Simulation summary

With HISS, we obtain for a neutral Ir vacancy defect (Vac_Ir) in cesium hexafluoroiridate(IV) (Fm-3m) (36-atom supercell) a total magnetization of the cell of 7 μ_B and a highest spin moment of any atom of 1.181 μ_B.
Calculations on Cl substituting for O in LaVO4 (I41/a) (3.12% Cl) with GGA-PBEsol yield a total magnetization of the cell of 1 μ_B and a highest spin moment of any atom of 0.625 μ_B.
With AM05, we obtain for Ag substituting for Cd (site 2 of 2) in CdZn2S3 (Cm) (1 in 6) (remark: doubtful) a total magnetization of the cell of 0.001 μ_B and a highest spin moment of any atom of 0.000 μ_B.
Calculations on a neutral Y vacancy defect (Vac_Y) in yttrium scandium gallium nitride (Y2Sc2GaN5) (R-3m) (30-atom supercell) with r²SCAN (remark: doubtful: the moment doesn't fit the electron count, so bands are partly filled on this k-mesh) yield a total magnetization of the cell of 1.935 μ_B and a highest spin moment of any atom of 0.352 μ_B.
Calculations on a neutral Ge vacancy in MoGeO4 (I41md) (24-atom cell) with HSE12 yield a total magnetization of the cell of 4 μ_B and a highest spin moment of any atom of 1.250 μ_B.
Calculations on a neutral Na vacancy defect (Vac_Na) in sodium gallium arsenide (NaGaAs) (C2/m) (36-atom supercell) with r²SCAN+D3(BJ) (remark: doubtful) yield a total magnetization of the cell of 0.156 μ_B and a highest spin moment of any atom of 0.007 μ_B.
Calculations on a neutral Cs vacancy defect (Vac_Cs) in cesium sodium indium hydride (Cs2NaInH6) (Fm-3m) (40-atom supercell) with r²SCAN (remark: doubtful) yield a total magnetization of the cell of 0.246 μ_B and a highest spin moment of any atom of 0.005 μ_B.
Calculations on a neutral Li interstitial in PbGe2Br6 (R-3m) (36-atom cell) with r²SCANh (remark: doubtful) yield a total magnetization of the cell of 0.500 μ_B and a highest spin moment of any atom of 0.059 μ_B.
Calculations on a neutral Ga antisite on the Mn site (Ga_Mn) in Mn2ZnGa intermetallic (P4/mmm) (32-atom supercell) with r²SCAN (remark: doubtful) yield a total magnetization of the cell of 48.34 μ_B.
Calculations on a substitutional Fe impurity at the Ga site (Fe_Ga) (site 1 of 2) in ordered In0.5Ga0.5P (P1) (1/8 substitution) with GGA-PBEsol (remark: doubtful: the moment doesn't fit the electron count, so bands are partly filled on this k-mesh) yield a total magnetization of the cell of 4.278 μ_B and a highest spin moment of any atom of 3.015 μ_B.
Calculations on a substitutional Nb impurity at the Zn site (Nb_Zn) in wurtzite zinc telluride (P6_3mc) (1/18 substitution) with r²SCAN+D3(BJ) yield a total magnetization of the cell of 3 μ_B and a highest spin moment of any atom of 1.969 μ_B.
Calculations on a neutral Rh self-interstitial (Rh_i) in barium rhodium bismuth oxide (BaRhBiO6) (P312) (27-atom supercell) with GGA-PBEsol yield a total magnetization of the cell of 3 μ_B and a highest spin moment of any atom of 0.504 μ_B.
Calculations on a substitutional Pd impurity at the Cu site (Pd_Cu) in Cu2AgPS4 (Pmn2_1) (6.25% Pd substitution) with GGA-PBEsol (remark: doubtful: the moment doesn't fit the electron count, so bands are partly filled on this k-mesh) yield a total magnetization of the cell of 0.571 μ_B and a highest spin moment of any atom of 0.187 μ_B.
With GGA-PBEsol, we obtain for a substitutional Bi impurity at the Pu site (Bi_Pu) in rubidium plutonium chloride (Rb2PuCl6) (P-3m1) (25% Bi substitution) a total magnetization of the cell of 11 μ_B and a highest spin moment of any atom of 3.748 μ_B.
Calculations on a substitutional Ni impurity at the Zn site (Ni_Zn) in In2ZnS2Se2 (P1) (1/5 substitution) with GGA-PBEsol yield a total magnetization of the cell of 2 μ_B and a highest spin moment of any atom of 1.105 μ_B.
With BLYP, we obtain for a neutral Se self-interstitial (Se_i) in sodium chromium selenide (NaCr5Se8) (C2/m) (28-atom supercell) a total magnetization of the cell of 30 μ_B and a highest spin moment of any atom of 2.837 μ_B.
With MS2, we obtain for a neutral Si vacancy defect (Vac_Si) in YSiO (R-3m) (24-atom supercell) (remark: doubtful) a total magnetization of the cell of 0.201 μ_B and a highest spin moment of any atom of 0.011 μ_B.
With SCAN+rVV10, we obtain for Nb substituting for Se in NiSeO4 (Cmcm) (1 in 6) a total magnetization of the cell of 11 μ_B and a highest spin moment of any atom of 1.676 μ_B.
Calculations on Cd substituting for In in YSc2InN4 (Cmmm) (1 in 6) with r²SCAN yield a total magnetization of the cell of 1 μ_B and a highest spin moment of any atom of 0.155 μ_B.
With rev-vdW-DF2, we obtain for a substitutional Sb impurity at the Sn site (Sb_Sn) in cubic antiperovskite SnCa3O (1/8 substitution) (remark: doubtful) a total magnetization of the cell of 0.001 μ_B and a highest spin moment of any atom of 0.000 μ_B.
Calculations on a neutral C vacancy defect (Vac_C) (site 3 of 3) in NiCsC3N3S3 (P2_1/c) (44-atom supercell) with BEEF-vdW (remark: doubtful: the moment doesn't fit the electron count, so bands are partly filled on this k-mesh) yield a total magnetization of the cell of 7.862 μ_B and a highest spin moment of any atom of 1.471 μ_B.
Calculations on Sb substituting for Cu in delafossite YCuO2 (R-3m) (1 in 7) with r²SCAN yield a total magnetization of the cell of 2 μ_B.
Calculations on a substitutional Bi impurity at the Ge site (Bi_Ge) in Ti2HfGeO8 (Pmm2) (1/4 substitution) with r²SCAN yield a total magnetization of the cell of 1 μ_B and a highest spin moment of any atom of 0.149 μ_B.
With rVV10, we obtain for a neutral F vacancy defect (Vac_F) (site 1 of 3) in MgB2F8 (C2/m) (33-atom supercell) a total magnetization of the cell of 1 μ_B and a highest spin moment of any atom of 0.143 μ_B.